Simulation summary

Within PBE+D3(BJ), the calcium magnesium cadmium chloride CaMgCd2Cl8 in P2_1/m (2/2 superlattice) is found to have an electron band mass of 0.46 m_0. WVS2Te2 in P3m1 was studied in PBE+D3(BJ), where its volume per atom equals 20 Å3/atom. A sheet of SnSb2Te4 (two layers, turned 180°, Te over a deeper Te) was studied in DFT (LDA) (remark: doubtful), where its CBM depth below vacuum equals 4.7 eV. HfZrGeSiO8 in I-4 (1/1 superlattice) was studied in DFT-PBEsol, where its electron band mass equals 2.53 m_0. A 2D sheet of GeSb2S4 (bilayer, 180° twist, S on top of S) was studied in hybrid DFT (HSE06) (remark: doubtful), where its electron work function equals 6.4 eV. Within DFT (LDA), a 2D sheet of NiClBr (bilayer, 180° twist, Cl on top of Cl) is found to have a maximum local spin moment of 1.334 μ_B and an interlayer binding energy Eb of the two sheets of 0.181 J/m^2. Within PET-MAD-S 1.6+D3(BJ) (machine-learned potential), a sheet of CdF2 (two layers, parallel, F over F) is found to have an interlayer binding energy Eb of the two sheets of 0.113 J/m^2. Within PET-MAD-S 1.6 (machine-learned potential), the aluminum gallium phosphide AlGaP2 in P-4m2 (4/4 superlattice) is found to have a volume per atom of 20 Å3/atom. Within DFT (LDA), intermetallic Co2Pt2CuNi in Pmm2 (1/1 superlattice) is found to have a magnetic moment per atom of 0.8 μB per atom. A 2D sheet of ZrSeTe (parallel bilayer, Te-on-Se stacking) was studied in HSEsol, where its computed lowest direct band-gap energy E_dir equals 0.952 eV. Within PET-OMat-S (machine-learned potential), Zn4SeSTe2 in P3m1 (1/1 superlattice) is found to have a C44 of 18.71 GPa. the platinum nickel germanide PtNiGe2 in Pmn2_1 was studied in PET-OMat-S (machine-learned potential), where its volume per atom equals 15 Å3/atom. the magnesium cadmium phosphide Mg2CdP2 in P-4m2 was studied in PBE+D3, where its formation energy from the elements equals -0.4 eV atom⁻¹. Within DFT-PBEsol, HfTiWMoSi4 in Pmm2 (1/1 superlattice) is found to have a mean bond length at the Hf site for 12-fold coordination of 2.825 Å. BiSb in P21/m (4 + 4 superlattice) was studied in DFT (r2SCAN) (remark: doubtful: differences from other cells or methods may come from unequal k-meshes, smearings or other settings), where its mean density of states in a window of roughly ±0.4 eV centred on EF equals 0.152 states/eV per atom. A 2D sheet of MoSeTe (2L, θ = 180°, Se atop Mo) was studied in DFT (LDA) (remark: doubtful), where its CBM depth below vacuum equals 3.7 eV.